First-principles data

| formula | space group | system | method | remark | result |
|---|---|---|---|---|---|
| monoclinic CsAgBr2 | P2_1/m, No. 11 | S replacing Br (4-fold site), 1/16 substitution | LAK | - | net spin moment of the cell 1 μB; largest spin moment on one atom 0.205 μB |
| half-Heusler ScNiSb | F-43m | neutral Ni-on-Sb antisite, 24-atom cell | DFT-r2SCAN | doubtful | net spin moment of the cell 1 μB; largest spin moment on one atom 0.838 μB |
| Ta3VO10 | Pm | N substituting for O (site 2 of 10), 10% N | DFT-PBEsol | - | net spin moment of the cell 0.905 μB; largest spin moment on one atom 0.285 μB |
| monoclinic Ta2O5 | C2/m, No. 12 | N replacing O (site 1 of 3), doped with 5% nitrogen | DFT-PBEsol | - | net spin moment of the cell 1 μB; largest spin moment on one atom 0.261 μB |
| cristobalite-type GeO2 | P4_12_12, No. 92 | F replacing O, 1/16 substitution | DFT-PBEsol | - | net spin moment of the cell 1 μB; largest spin moment on one atom 0.131 μB |
| Y4MgZnS8 | F-43m | P substituting for S (next to 1 Zn), 6.25% P | DFT-PBEsol | - | net spin moment of the cell 0.998 μB; largest spin moment on one atom 0.281 μB |
| trigonal ordered In0.5Ga0.5P | P3m1, No. 156 | Cd replacing In (site 3 of 3), 1/9 substitution | SCAN | doubtful | net spin moment of the cell 0.003 μB; largest spin moment on one atom 0.000 μB |
| rhombohedral ordered Mg0.4Zn0.6O | R3m, No. 160 | N replacing O (site 4 of 5), doped with 20% nitrogen | DFT-PBE | - | net spin moment of the cell 0.952 μB; largest spin moment on one atom 0.603 μB |
| trigonal Ba2SbI | P3m1, No. 156 | neutral missing I atom, 36-atom supercell | DFT-PBEsol | - | net spin moment of the cell 1.002 μB; largest spin moment on one atom 0.024 μB |
| tetragonal ordered Mg0.5Cd0.25Zn0.25S | I-42m, No. 121 | Cu replacing Zn, +1.2% biaxial strain in the (001) plane, 1/4 doping | DFT-PBE | - | net spin moment of the cell 0.999 μB; largest spin moment on one atom 0.375 μB |
| AlN | - | neutral missing Al atom, 36-atom supercell | DFT-r2SCAN | - | net spin moment of the cell 3 μB |
| anatase-type ZrO2 | I41/amd | Nb substituting for Zr, 1 in 10 | DFT-PBE | - | net spin moment of the cell 0.925 μB; largest spin moment on one atom 0.612 μB |
| trigonal HfSn2S4Se2 | P3m1, No. 156 | neutral missing Se atom (next to 3 Hf), 36-atom supercell | PBE+D3(BJ) | doubtful: the moment doesn't fit the electron count, so bands are partly filled on this k-mesh | net spin moment of the cell 0.668 μB; largest spin moment on one atom 0.047 μB |
| stishovite (SiO2) | P42/mnm | neutral Si vacancy, under +1.5% of biaxial strain in the (001) plane, 24-atom cell | vdW-DF-cx | doubtful: the moment doesn't fit the electron count, so bands are partly filled on this k-mesh | net spin moment of the cell 3.05 μB; largest spin moment on one atom 0.462 μB |
| orthorhombic perovskite BaTiO3 | - | Cl replacing O (next to 2 Ti), doped with 8.33% chlorine | WC | doubtful | net spin moment of the cell 0.234 μB; largest spin moment on one atom 0.079 μB |
| KCoO2 | Cmme | Sn substituting for Co, 1 in 8 | DFT-r2SCAN | doubtful: the moment doesn't fit the electron count, so bands are partly filled on this k-mesh | net spin moment of the cell 3.61 μB; largest spin moment on one atom 2.576 μB |